Q: What does DFT-r2SCAN give for Ti4GeN3 (10-11) in P63/mmc, hexagonal?
A: The surface energy σ is 1.8 J/m^2.

Q: What does DFT-r2SCAN give for Li2PtAl (110) in F-43m, cubic?
A: The surface energy σ is 1.1 J/m^2.

Task: estimate the DFT-r2SCAN result for Zr3Ga5 (110) in Cmcm, orthorhombic.
Answer: surface energy σ 1.5 J/m^2

Task: estimate the DFT-r2SCAN result for Ni3FeSe4 (221) in P-43m, cubic.
Answer: surface energy σ 0.6 J/m^2